DFT (r2SCAN) gives La2ScZrN4 (P-3m1) a calculated E_gap of 0.0 eV.
DFT (r2SCAN) predicts that Zr3La2N4 (R-3m) has a calculated E_gap of 0.0 eV.
DD-r2SCANH with spin-orbit coupling gives Y2Mg2B2N5Cl (R-3m) a calculated E_gap of 3.6 eV.
DFT (r2SCAN) predicts that Be13C5N2 (Pnma) has a calculated E_gap of 1.8 eV.
r2SCAN+rVV10 gives BeSO4 (R-3) a calculated E_gap of 7.5 eV.
hybrid DFT (HSE06) predicts that TiK2As2 (Ibam) has a calculated E_gap of 0.9 eV.
PBE0 gives Ca2LaMg2Ge2O12As (I4_1/acd) a calculated E_gap of 5.7 eV.
DD-r2SCANH predicts that Al12O17 (Cmcm) has a calculated E_gap of 4.3 eV.